DFT results

hexagonal ZrO in P-62m was studied in DFT-r2SCAN, where its work of adhesion at the interface with Al(001) calculated with the r2SCAN functional equals 1.96 J/m2.